Calculations on the Fe_Ta× defect in TaFe4In [F-43m] (24-atom simulation cell) with PBEsol+DMFT yield a largest lasting moment of a d shell in the paramagnet of 2.354 μB and a largest instantaneous moment of a d shell of 2.654 μB.